[OFR2] Ga4NSb3 [Pmm2]: theoretical band gap = 0.00 eV
[r2SCAN] orthorhombic Ga₂IrSc [Cmcm], under an applied pressure of 1.5 GPa: cell parameter a = 4.193 Å, cell parameter along the b axis = 9.611 Å, c-axis length = 6.558 Å, ρ_calc = 9.465 g/cc, average nearest-neighbor distance = 2.585 Å, shortest Ir–neighbor distance in the first coordination shell = 2.530 Å
[PET-OMAD-S (machine-learned potential)] orthorhombic Al₃Pd₆NbTa₂ [Cmmm]: aggregate shear-wave velocity VS = 2.517 km/s, elastic Debye temperature θD = 341.8 K
[r2SCAN] AuHg2GaS4 [I-42m]: formation energy = -0.35 eV per atom
[PBEsol] orthorhombic CuPdLaCa [Amm2]: average volume per atom = 23.6 Å³ per atom
[HSE06] orthorhombic AlPd₂Sr [Pmmn]: N(E) within ~0.2 eV of EF = 0.311 states/eV per atom
[LDA] KNaAg2C4N4 [P2/m], at 6 GPa: theoretical band gap = 1.66 eV
[r2SCAN] V4FeW3 [Im-3m], +5.4% shear strain between [110] and [001]: average nearest-neighbor distance = 2.549 Å, shortest V–neighbor distance in the first coordination shell = 2.549 Å, longest V bond length in the first coordination shell = 2.682 Å
[PET-MAD-S 1.6 (machine-learned potential)] tetragonal RbCsGeBr₂Cl₂ [I4mm]: maximum zone-centre phonon frequency ω_max of the modelled cell = 201.6 cm⁻¹
[r2SCAN] orthorhombic ZnHg₂CdTeS₃ [Amm2]: average volume per atom = 26.4 Å³ per atom
[AFQMC] tetragonal Cu₂BeBr₄ [I4̄2m]: crystal binding energy relative to isolated atoms = 3.142 eV per atom
[PET-OMat-S (machine-learned potential)] hexagonal CdMg₂BN₃ [P6₃/mmc]: arithmetic mean of the Voigt and Reuss shear moduli = 30.19 GPa, VRH-averaged elastic modulus E = 81.94 GPa, C11 = 135.8 GPa, C12 = 94.77 GPa, C13 = 45.92 GPa, C33 = 216.6 GPa